| Compound | System | Method | Remark | Result |
|---|---|---|---|---|
| IrO(hfac) adsorbed on the Ir(111) surface | hfac: hexafluoroacetylacetonate | optB88-vdW//rev-vdW-DF2 | the same calculation in rev-vdW-DF2 missed its lab check | formation energy relative to Ir(s), H2O(g), CH4(g), HF(g) and H2(g) 9.97 eV |
| near-interface oxygen vacancy in a-HfO2/a-InGaZn4O7 | 2.9 Å deep in a-InGaZn4O7 from interface 2, bonded to 1 Ga and 3 Zn, for EF at the valence band edge of a-InGaZn4O7 and O2 molecules as the reservoir | HSE06 hybrid DFT | one site in one model; a lower structure may be missing; not checked against measurements | formation energy for a defect charge of +2 -2.33 eV |
| CH2NC(CH3)NC on the (10-15) surface of ruthenium | - | RPBE//rev-vdW-DF2 | the same calculation in rev-vdW-DF2 missed its lab check | energy of formation from CH4(g), NH3(g) and H2(g) 5.67 eV |
| SiHCl2/CoSi2(111) (Si termination, CH2CHCH2 precoverage 6.3 nm⁻²) | simulation cell of 1.12 nm² in the surface plane | optB88-vdW//rev-vdW-DF2 | the same calculation in rev-vdW-DF2 missed its lab check on clean surfaces; the surface itself rearranges; an adsorbed state may be short-lived; the search may have missed a lower arrangement of the layer | energy of formation from HCl(g), SiH4(g) and H2(g) -0.64 eV |
| surface-bound SiClF on IrSi (011) in the b < a < c axis setting, Si-terminated | - | r²SCAN+rVV10//rev-vdW-DF2 | the same calculation in rev-vdW-DF2 missed its lab check | formation energy relative to HF(g), SiH4(g), HCl(g) and H2(g) -3.87 eV |
| SiBr2I adsorbed on the (131) surface of C54-phase TiSi2 with mixed Si/Ti termination (lattice parameters a < b < c) | - | rev-vdW-DF2 | this method missed its lab check; some starts fell apart, so it may be short-lived | formation energy relative to HBr(g), SiH4(g), HI(g) and H2(g) -4.86 eV |
| Ta(CH3CH(CH2)CH3)I4 adsorbed on a (110)-oriented, aluminum-terminated Al3Ta substrate | - | rev-vdW-DF2 | this method missed its lab check; some starts fell apart, so it may be short-lived | formation energy relative to Ta(s), CH4(g), HI(g) and H2(g) -2.46 eV |
| H_i near the a-Al2O3/a-InGaZn4O7 interface | 1.7 Å inside a-InGaZn4O7 from interface 2, coordinated by 1 O (q = +1) or 2 Zn (q = -1), EF = EV of a-InGaZn4O7, H2 molecule reference | r2SCAN meta-GGA | one site in one model; not checked against measurements | formation energy for a defect charge of 0 2.22 eV; formation energy for a defect charge of -1 2.94 eV |